DFT results

With r2SCAN+rVV10, we obtain for Mg2HgS3 (space group Fdd2, orthorhombic) a V/N of 23 A^3/atom.